[PBEsol at r2SCAN's lattice] α-quartz silica [P3₂21], F at the O position neighboring Sn at the Si position, C1 geometry, q = 0: F-Si bond distance at the defect site = 1.585 Å
[r2SCAN+rVV10] aminated monoclinic HfO₂(001) (bridging NH₂: 3.8 nm⁻², bridging OH: 3.8 nm⁻²), F atom (bonded to Si, and to Hf of the surface) of intact adsorbed SiF4, coverage = 0.95/nm2 (remark: the surface is metastable, as it has a lower form): bond distance R(F–Si) = 1.81 Å, F–Hf(surf) bond length = 2.24 Å, vertical position with respect to the top non-H surface atom prior to adsorption = 0.8 Å
[r2SCAN+rVV10] (100)-oriented Si₀.₅Ge₀.₅ in the 2×1 dimer reconstruction with one chemisorbed H at every dimer atom, F atom (bonded to Si of the surface) of reacted SF4 (split into F3S (on Ge) and F (on Si)), coverage = 0.82/nm2 (remark: one random arrangement of the alloy; other products may be lower): F–Si(surf) bond length = 1.61 Å, vertical position with respect to the top non-H surface atom prior to adsorption = 0.9 Å